DFT results

(110)-oriented ordered MgS<sub>0.5</sub>Se<sub>0.5</sub> surface in #122, thickness t = 12.3 Å by hybrid DFT (HSE06) -> EA 2.96 eV
SrWO<sub>4</sub>, (010)-oriented film, roughly 12 angstroms thick, using the ordered phase's crystallographic axes, outermost oxygen atoms replaced by selenium by HISS -> EA 4.11 eV
(001)-oriented Li<sub>2</sub>SnF<sub>6</sub> surface in #136, thickness t = 4.6 Å by hybrid DFT (HSE06) -> EA 2.35 eV
CsRbBr2F2 in I4mm, (110) surface, 11.8 Å film by MS0 -> EA 2.78 eV
ordered MoS<sub>0.5</sub>Se<sub>1.5</sub>, 2D sheet by DFT (PBEsol) (remark: doubtful) -> EA 4.05 eV
GdSI, 2D sheet by DFT (PBEsol) -> EA 4.87 eV
CuSO4, neutral O vacancy (2-fold site) in a sheet, 24-atom cell by hybrid DFT (HSE06) (remark: doubtful) -> EA 5.96 eV
(100)-oriented HfSi<sub>2</sub>C<sub>3</sub> surface in #44, thickness t = 9.6 Å by HLE16 -> EA 3.96 eV
(11-20)-oriented MgPb<sub>3</sub>S<sub>4</sub> surface in #166, thickness t = 6.1 Å by hybrid DFT (HSE06) -> EA 4.10 eV
(100)-oriented ScAlTa<sub>2</sub>O<sub>8</sub> surface in #65, thickness t = 9.7 Å by HSEsol -> EA 5.62 eV
(100)-oriented Sr<sub>2</sub>TiPtO<sub>6</sub> surface in #87, thickness t = 5.5 Å by DFT (r2SCAN) -> EA 4.12 eV
ordered W<sub>0.5</sub>Mo<sub>0.5</sub>S<sub>2</sub>, neutral sulfur-on-molybdenum antisite defect (S<sub>Mo</sub>) in a sheet, supercell of 24 atoms by HSEsol -> EA 4.93 eV
ordered Cd<sub>0.5</sub>Hg<sub>0.5</sub>S, (100)-oriented film, approximately 10 Å thick, {110} in cubic notation, with selenium replacing the outermost sulfur by hybrid DFT (HSE06) -> EA 4.27 eV
Ga<sub>3</sub>PAs<sub>2</sub>, (010)-oriented film, ~10 Å thick ({10-10} of the parent hexagonal lattice), outermost As replaced by Sb by PBEsol+D3(BJ) -> EA 3.78 eV
(010)-oriented Ca<sub>2</sub>MgO<sub>3</sub> surface in #71, thickness t = 11.6 Å by MS-PBEl -> EA 0.93 eV
Bi<sub>5</sub>Sb<sub>7</sub>, (010)-oriented film, ~13 Å thick ({11-20} of the parent hexagonal lattice) by HISS -> EA 4.27 eV